Simulation summary

[r2SCAN] Y3AgAl3Ge2 in P-62m, (10-10) surface, 6.0 Å film: mean nearest-neighbour distance = 2.773 Å, slab thickness d between the centres of the outermost atoms = 4.945 Å, closest atom–atom distance = 2.671 Å
[r2SCAN] (11-20)-oriented Au2Ba5Sr2 surface in No. 164, 4.5 Å thin film: mean nearest-neighbour distance = 3.597 Å, slab thickness d between the centres of the outermost atoms = 2.681 Å, closest atom–atom distance = 3.132 Å
[r²SCAN+D3(BJ)] MoS10Ta2W2 in No. 8, two-dimensional crystal, 1-layer: mean nearest-neighbour distance = 2.420 Å, vertical height h between the lowest and highest atoms = 3.165 Å, a-axis lattice constant = 3.236 Å, lattice constant b = 28.04 Å
[r2SCAN] (0001)-oriented NiSn3 surface in No. 176, 7.9 Å thin film: mean nearest-neighbour distance = 2.625 Å, slab thickness d between the centres of the outermost atoms = 6.038 Å, closest atom–atom distance = 2.555 Å
[HSE06] (110)-oriented PRbS3 surface in No. 71, 21.4 Å thin film: mean nearest-neighbour distance = 2.313 Å, slab thickness d between the centres of the outermost atoms = 19.03 Å, closest atom–atom distance = 1.968 Å
[HSE06] (100)-oriented Cl2Cs2F4Rh surface in No. 139, 6.9 Å thin film: mean nearest-neighbour distance = 2.296 Å, slab thickness d between the centres of the outermost atoms = 5.962 Å, closest atom–atom distance = 1.885 Å
[HSE06] SrPdF6 in R-3m, (11-20) surface, 10.9 Å film: mean nearest-neighbour distance = 1.991 Å, slab thickness d between the centres of the outermost atoms = 10.00 Å, closest atom–atom distance = 1.888 Å
[r2SCAN] (100)-oriented AsCuIn2S2 surface in No. 119, 8.1 Å thin film: mean nearest-neighbour distance = 2.410 Å, slab thickness d between the centres of the outermost atoms = 7.079 Å, closest atom–atom distance = 2.245 Å
[PBEsol] Nb4V2C3, (10-10) film, about 9 Å thick ({11-20} on the underlying hexagonal axes), with Hf for the outermost Nb: mean nearest-neighbour distance = 2.045 Å, vertical height h between the lowest and highest atoms = 7.809 Å, nearest-neighbor distance between a substituted site and the rest of the film = 2.150 Å
[r2SCAN] (010)-oriented Se4Ta2Ti surface in No. 12, 8.5 Å thin film: mean nearest-neighbour distance = 2.530 Å, slab thickness d between the centres of the outermost atoms = 7.750 Å, closest atom–atom distance = 2.465 Å
[HSE06] (010)-oriented Cd2Cs2OSe2 surface in No. 12, 4.3 Å thin film: mean nearest-neighbour distance = 2.440 Å, slab thickness d between the centres of the outermost atoms = 4.211 Å, closest atom–atom distance = 2.085 Å
[r2SCAN] Pd4AuSn in C2/m, (100) surface, 4.2 Å film: mean nearest-neighbour distance = 2.693 Å, slab thickness d between the centres of the outermost atoms = 2.648 Å, closest atom–atom distance = 2.648 Å
[PBEsol] NbW, (111) film, about 7 Å thick, with V for the outermost Nb: mean nearest-neighbour distance = 2.564 Å, vertical height h between the lowest and highest atoms = 5.815 Å, nearest-neighbor distance between a substituted site and the rest of the film = 2.454 Å
[r2SCAN] (110)-oriented Ag4Pd5Pt surface in No. 123, 3.9 Å thin film: mean nearest-neighbour distance = 2.735 Å, slab thickness d between the centres of the outermost atoms = 2.018 Å, closest atom–atom distance = 2.670 Å
[PBEsol] (001)-oriented orthorhombic BiFeO3 surface, 8.1 Å thin film (remark: not the ground state): mean nearest-neighbour distance = 1.972 Å, slab thickness d between the centres of the outermost atoms = 7.202 Å, closest atom–atom distance = 1.835 Å
[HSE06] La2ZnPtO6 in R-3, (11-20) surface, 8.5 Å film: mean nearest-neighbour distance = 2.055 Å, slab thickness d between the centres of the outermost atoms = 7.684 Å, closest atom–atom distance = 1.923 Å
[r2SCAN] (100)-oriented La2MgY surface in No. 12, 7.8 Å thin film: mean nearest-neighbour distance = 3.340 Å, slab thickness d between the centres of the outermost atoms = 5.434 Å, closest atom–atom distance = 3.213 Å
[r2SCAN] (101)-oriented CuScY surface in No. 129, 11.1 Å thin film: mean nearest-neighbour distance = 2.680 Å, slab thickness d between the centres of the outermost atoms = 9.455 Å, closest atom–atom distance = 2.564 Å
[PBEsol] (101)-oriented CrGe3Ti4 surface in No. 140, 8.8 Å thin film: mean nearest-neighbour distance = 2.499 Å, slab thickness d between the centres of the outermost atoms = 7.582 Å, closest atom–atom distance = 2.116 Å
[r2SCAN] (010)-oriented As6Ca3Hf2Y surface in No. 12, 5.9 Å thin film: mean nearest-neighbour distance = 2.716 Å, slab thickness d between the centres of the outermost atoms = 4.500 Å, closest atom–atom distance = 2.602 Å
[r2SCAN] V3CoNi2 in P4/mmm, (110) surface, 3.5 Å film: mean nearest-neighbour distance = 2.348 Å, slab thickness d between the centres of the outermost atoms = 1.748 Å, closest atom–atom distance = 2.307 Å
[r2SCAN] (11-20)-oriented Al2LaMgPt4 surface in No. 166, 10.7 Å thin film: mean nearest-neighbour distance = 2.611 Å, slab thickness d between the centres of the outermost atoms = 9.396 Å, closest atom–atom distance = 2.472 Å
[PBEsol] TiO2, (001) film, about 7 Å thick, with Hf for the outermost Ti: mean nearest-neighbour distance = 1.913 Å, vertical height h between the lowest and highest atoms = 6.064 Å, nearest-neighbor distance between a substituted site and the rest of the film = 1.915 Å
[PBEsol] (100)-oriented CrFe2Rh surface in No. 139, 5.4 Å thin film (remark: doubtful): mean nearest-neighbour distance = 2.474 Å, slab thickness d between the centres of the outermost atoms = 3.515 Å, closest atom–atom distance = 2.441 Å